Calculated properties

| crystal | case | method | shortest O-Ir distance (adsorbate O, surface Ir) [Å] |
|---|---|---|---|
| O adatom on Ir(111) precovered with 5.8 CO per nm² | slab cell with a surface area of 1.03 nm² | rev-vdW-DF2 | 2.06 |